Computed values

According to r²SCAN+D3(BJ)-ATM, ordered Hf0.5Zr0.5S1.25Te0.75 (Pm, monoclinic) has a N(E) within ~0.4 eV of E_F of 0.150 states/eV per atom.

According to PET-OMat-S (machine-learned potential), the (110) surface of AuInSn (F-43m) (4.7 Å film) has a surface formation energy of 0.44 J/m².

At the DFT-r2SCAN level, a neutral Mg monovacancy in MgLaZnIn2 (I-4m2, tetragonal) (supercell size: 25 atoms) shows a mean outward NN displacement Δr around the defect of -0.583 angstrom and a greatest distance moved by any host atom of 0.585 angstrom.

At the DFT-r2SCAN level, the (10-10) surface of Zr3O (R-3c) (6.5 Å film) shows an electron work function of 3.03 eV.

At the PET-MAD-S 1.6 (machine-learned potential) level, In at the Zr position in c-Zr3N4 (substitution level 1/12) shows a substitution energy E_sub of 5.46 eV.

According to AM05, Pt3Au (Pmmm, orthorhombic) (remark: doubtful: it includes the strain energy of another functional's geometry) has a heat of formation of 0.08 eV per atom.

According to DFT-HSE06, Ba2Cu6P3 (P-62m, hexagonal) (remark: doubtful: it includes the strain energy of another functional's geometry) has a heat of formation of -0.54 eV per atom.

According to DFT (LDA), the (100) Ca2Al3 surface (Fdd2, orthorhombic) (10.1 Å thick film) has a N(E) within ~0.2 eV of E_F of 0.749 states/eV per atom.

According to DFT-PBEsol, In substituting for Ca in CaCl2 (P42/mnm) (1 in 8) has a net μ_spin per cell of 0.924 μB and a largest local magnetic moment (spin contribution) of 0.345 μB.

According to DFT-PBEsol, RbNbCl6 (R-3, rhombohedral) (remark: without LO-TO splitting) has a top zone-centre optical mode of 362 cm⁻¹.

According to DFT-HSE06, a neutral Ga monovacancy in ZrAuGa2 (P4/mmm, tetragonal) (supercell size: 32 atoms) has a N(E) within ~0.4 eV of E_F of 0.369 states/eV per atom.

At the DFT-HSE06 level, ordered Ta0.5Nb0.5NiAl2 (Cm, monoclinic) shows a N(E) within ~0.4 eV of E_F of 0.531 states/eV per atom.

According to TM, CsLiCd3O4 (Cm) has an effective mass of electrons of 0.24 m₀.

At the PET-OMat-S (machine-learned potential) level, Sc3Ir2Sn (P4/mmm, tetragonal) shows a bulk modulus of 101 GPa.

According to DFT-PBEsol, Pt2AuAg3 (P-3m1) has a lowest zone-center optical phonon frequency (negative if imaginary) of 60.23 cm⁻¹.

At the BEEF-vdW level, TaTi6Nb5Al12 (I4mm, tetragonal) (remark: doubtful: it includes the strain energy of another functional's geometry) shows a heat of formation of -0.36 eV per atom.